Calculated properties

## NiSrSi3 (I4mm, tetragonal)
r2SCAN meta-GGA results
r2SCAN London penetration depth λL in the clean limit, including any SOC correction: 49 nm
r2SCAN superconducting coherence length in the clean limit, including any spin-orbit correction: 860 nm
λep⟨(ħω)²⟩: 347 meV²
Allen-Dynes logarithmic average frequency ωln (r2SCAN, any SOC correction included): 24.2 meV

## ZnCo2O4 (Fd-3m)
r2SCAN+U results
net spin moment: 0.00 μ_B/atom

## Sr2PbO4 (Pbam)
r2SCAN meta-GGA results
bulk elastic modulus: 104 GPa

## Ti3Zn2Ga (Cmmm)
r2SCAN meta-GGA results
enthalpy of formation: -0.37 eV per atom

## InBa2O3F (P4/nmm, tetragonal)
AMSET without the carriers' screening of phonons (r2SCAN's bands fitted to HSE06's, with spin-orbit coupling) results
AMSET hole drift mobility at T = 900 K: 2 cm²/Vs
p-type PF_max (AMSET, 900 K): 2.1 μW/(cm K²)
p-type Seebeck coefficient S (10¹⁹ cm⁻³, 900 K, AMSET): 433 μV/K
peak p-type ZT at 900 K with an assumed lattice thermal conductivity: 0.17
μh (AMSET, 900 K, second-best axis): 3 cm²/Vs
polar optical phonon scattering rate of holes in the pure crystal at 900 K: 966.8 per ps

## gahnite (zinc aluminate), temperature: 300, grain: 20, mass of: Zn, mass: 27.0
Boltzmann equation in the hybrid HSE06, with Zn's mass set to 27 results
average lattice thermal conductivity at 300 K from the Boltzmann transport equation (HSE06, mass of one element changed): 35.82 W/(m K)
lattice thermal conductivity along the most conductive direction at 300 K from the Boltzmann transport equation (HSE06, atomic mass of one element changed): 35.82 W/(m K)
HSE06 Boltzmann-transport lattice thermal conductivity κl along the poorest-conducting direction at 300 K after mass substitution on one element: 35.82 W/(m K)
lattice thermal conductivity anisotropy ratio κ_max/κ_min at 300 K (BTE, HSE06, one element's mass changed): 1.00
average κL without isotope scattering at 300 K (HSE06 BTE, one element's mass modified): 36.18 W/(m K)
mean relative phonon linewidth at 300 K (BTE, HSE06, one element's mass changed): 0.83 %

## Lu2W3O12 (Pbcn)
r2SCAN meta-GGA results
mass density: 5.29 g/cm³
energy relative to the most stable decomposition products: -5 meV per atom
crystal binding energy relative to isolated atoms: 6.75 eV per atom

## In3O4 (Fd-3m, cubic), (311) facet
r2SCAN meta-GGA results
work function φ: 4.24 eV

## Sn3Sr5 (I4/mcm, tetragonal)
DFT (PBEsol) results
calculated bandgap energy: 0.00 eV

## Bi2TiO5 (Cmc21)
r2SCAN+rVV10, without spin-orbit coupling, at 300 K results
electron density-of-states effective mass: 0.67 m0
hole density-of-states effective mass: 2.23 m0

## TiGaO3 (P-31m, trigonal)
r2SCAN meta-GGA results
bulk elastic modulus: 130 GPa

## Ir2Ca4O9 (C2/m, monoclinic)
r2SCAN meta-GGA results
remark: the magnetic order is undecided
largest local moment: 0.86 μB
magnetic polarization J: 0.24 T
abs((N_↑ − N_↓)/(N_↑ + N_↓)) at EF: 100 %